{"compound": "reaction Ru(C2H5)Cp(CO)2* → Ru(cyclo[CCHCHCHCH])(C2H5)(CO)2* + H* on Ru(0001) precovered with 7.5 CO per nm²", "system": "supercell area of 1.59 nm²", "method": "harmonic transition-state theory on rev-vdW-DF2", "remark": "this method missed its lab check on clean surfaces' barriers; may be too fast, as any rise to the separated fragments isn't counted", "log10 k_fwd (s⁻¹) at 200 °C": 8.3, "log10 k_fwd (s⁻¹) at 300 °C": 9.1, "log10 k_fwd (s⁻¹) at 400 °C": 9.6, "common logarithm of the reaction probability per surface collision from the gas phase at 300 °C, layer blocking not included": 0.0}
{"compound": "Ba/Hf co-doped CaTiO3 perovskite (2 Ba replacing Ca and 2 Hf replacing Ti per 8 f.u.)", "system": "one quasi-random supercell, relaxed to zero stress, SG Cc", "method": "r2SCAN+rVV10", "remark": "not checked against measurements", "proportion of the valence band edge derived from oxygen states": 0.96, "Ti contribution to the conduction band minimum": 0.85, "Hf contribution to the conduction band minimum": 0.06, "O contribution to the conduction band minimum": 0.06}
{"compound": "product complex of the gas-phase ligand exchange Ir(Me-amd)(CO)2 + Zn(C2H5)2 → Ir(C2H5)(CO)2 + Zn(Me-amd)(C2H5)", "system": "singlet; Me-amd: N,N'-dimethylacetamidinate", "method": "r2SCAN-D4//ωB97X-D3(BJ)", "remark": "not checked against measurements", "298 K enthalpy referenced to the isolated reactants [kJ/mol]": -129.8}
{"compound": "amorphous In-Ga-Zn oxide (In:Ga:Zn = 5:1:3)", "system": "In atom (with a share of the trapped electrons; neighbours O at 2.12, 2.13, 2.15 and 2.36 Å; nearest metal In at 2.90 Å; 1.72 Å from the defect) at an O vacancy holding one H (charge -1; as H on metal; the missing O was bonded to 4 In; nearest metals In at 1.7 Å, In at 1.8 Å, In at 2.2 Å, In at 2.4 Å and Zn at 3.2 Å)", "method": "DFT-r2SCAN", "remark": "not checked against measurements; a learned potential made the glass; it may ionize in a larger cell; metals trap two of the electrons, and in HSE06 such forms are almost never as stable as charge +1; without the cell's charged background, about 0.2 eV higher per unit of positive charge; with the core hole its sign may differ", "initial-state ΔBE(In 1s) vs. the In mean in the defect-free film [eV]": 0.20, "initial-state indium 1s core-electron binding energy minus that of the same atom without the defect [eV]": 0.17}
{"compound": "rock-salt AlN co-doped with 4.17 at.% Sr and 4.17 at.% Ti (cation basis)", "system": "fully relaxed Al44Sr2Ti2N48 supercell, one special quasi-random structure", "method": "DFT-r2SCAN", "remark": "not checked against measurements", "lattice constant a [Å]": 4.115}
{"compound": "reaction W(cyclo[CCHCHCHCH])(Cp)* → W(Cp)* + cyclo[CCHCHCHCH]* on W(110)", "method": "harmonic transition-state theory on RPBE//rev-vdW-DF2", "remark": "an adsorbate's ring lies on the surface, and has nearly left its metal", "log10 k_fwd (s⁻¹) at 200 °C": 3.9, "log10 k_fwd (s⁻¹) at 300 °C": 5.5, "log10 k_fwd (s⁻¹) at 400 °C": 6.6}
{"compound": "CuAu-I ordered In0.5Ga0.5As", "system": "indium-on-arsenic antisite defect, ordered alloy, ground-state structure in each charge state", "method": "DFT-HSE06", "remark": "the spin is unsure; a charge isn't stable at this strain; not checked against measurements", "defect level E(+1/0) − Ev, (001) biaxial strain of -2% [eV]": -0.055}
{"compound": "bare GaP(110)", "system": "etch step XeF2(g) → F (on 1 Ga) + XeF (near the surface, with no covalent bond to it) (XeF2 breaking its Xe-F bond), 1.25 nm² cell", "method": "RPBE//r2SCAN+rVV10", "remark": "not checked against measurements", "ΔE_ads before reaction (negative if bound) [eV]": -0.15, "ΔE_rxn (separated reactants → product) [eV]": -0.72}
{"compound": "H_O (one H on an O site) in amorphous In-Hf-Zn oxide with In:Hf:Zn = 3:1:2", "method": "HSE06 (relaxed in HSE06)", "remark": "a learned potential made the glass; not checked against measurements", "standard deviation among sites of the energy per H to fill the vacancy from gaseous H2, empty vacancy at q = 0, filled vacancy at q = +1, Fermi level at the conduction band edge [eV]": 0.54, "standard deviation among sites of the energy per H to fill the vacancy from gaseous H2, empty vacancy at q = +2, filled vacancy at q = +1, Fermi level at the conduction band edge [eV]": 0.36}
{"compound": "As2Se3 in non-crystalline form", "system": "reaction As-As + HF → As-F + H-As of one molecule with one As-As bond, lowest value found among bonds of this type", "method": "r2SCAN+rVV10", "remark": "barely checked against measurements; a learned potential made the glass; probably about 0.2 eV too low, to judge by coupled cluster on molecules", "energy of the transition state with respect to the separated reactants (free molecule and glass) [eV]": 0.76}
{"compound": "polar orthorhombic HfO2", "space_group": "Pca21", "system": "hafnium-site yttrium complexed with hafnium-site tantalum, charge +1, spin 1/2, about C1 symmetry, nucleus: O with 2 Hf at 2.11 to 2.15 Å, 1 Y at 2.37 Å and 1 O at 2.38 Å, with the most spin", "method": "DFT-HSE06", "remark": "the electron may be partly the host's own", "¹⁷O isotropic hyperfine coupling constant [MHz]": -50.0, "axial component of the ¹⁷O hyperfine tensor, (A∥ − A_iso)/2 [MHz]": -103, "¹⁷O CQ [MHz]": -11.4, "EFG asymmetry parameter η": 0.14, "∫(ρ↑ − ρ↓) dV over the atom's Voronoi cell [electrons]": 0.667, "s-orbital spin population in the atom's PAW sphere [electrons]": 0.011}
{"compound": "*N2H4 → *NH2NH + *H on NH*-precovered Mo(321), 12.6 NH* nm⁻²", "system": "slab cell with a surface area of 1.11 nm²", "method": "rev-vdW-DF2", "N-H bond length in the transition state (breaking bond) [Å]": 1.31, "abs(ν_imag) at the TS, rigid slab [1/cm]": 1170, "net Bader charge of the adsorbate at the transition state [e]": -0.26, "ΔE_ZPE‡ for the forward reaction [eV]": -0.11}